First-principles data

[PBEsol on rescaled r2SCAN geometries] tetragonal CuAl2 [I4/mcm, tetragonal], pair of substitutional manganese (replacing copper) and interstitial hydrogen atoms, θ phase structure, 96-site supercell (remark: not checked against measurements; the functionals find different magnetic states; only an order of magnitude, with no vibrational entropy): common logarithm of the equilibrium pair formation constant at 100 °C (pairs over the product of unbound solutes, each normalised per host atom, at infinite dilution) = 5.8, common logarithm of the equilibrium pair formation constant at 400 °C (pairs over the product of unbound solutes, each normalised per host atom, at infinite dilution) = 3.8
[r2SCAN] cubic Mo [Im-3m, cubic], Cl on one Mo site paired with F displaced from the center of a second, vacant Mo site, 108-site supercell (remark: not checked against measurements; may include binding to the vacancy beside F; the two sharing one site, which wasn't tried, may be lower; the interaction reaches far, so further shells and periodic images may matter; only an order of magnitude, with no vibrational entropy): common logarithm of the equilibrium pair formation constant at 100 °C (pairs over the product of unbound solutes, each normalised per host atom, at infinite dilution) = 24.5, common logarithm of the equilibrium pair formation constant at 400 °C (pairs over the product of unbound solutes, each normalised per host atom, at infinite dilution) = 13.5
[RPBE on rescaled r2SCAN geometries] hexagonal Ru [P63/mmc, hexagonal], pair of substitutional aluminum (replacing ruthenium) and interstitial oxygen atoms, 96-site supercell (remark: not checked against measurements; only an order of magnitude, with no vibrational entropy): common logarithm of the equilibrium pair formation constant at 100 °C (pairs over the product of unbound solutes, each normalised per host atom, at infinite dilution) = 15.3, common logarithm of the equilibrium pair formation constant at 400 °C (pairs over the product of unbound solutes, each normalised per host atom, at infinite dilution) = 8.5
[r2SCAN] orthorhombic NiSi [Pnma, orthorhombic], pair of substitutional platinum (replacing nickel) and interstitial hydrogen atoms, MnP type structure, 96-site supercell (remark: not checked against measurements; only an order of magnitude, with no vibrational entropy): common logarithm of the equilibrium pair formation constant at 100 °C (pairs over the product of unbound solutes, each normalised per host atom, at infinite dilution) = 0.9, common logarithm of the equilibrium pair formation constant at 400 °C (pairs over the product of unbound solutes, each normalised per host atom, at infinite dilution) = 0.9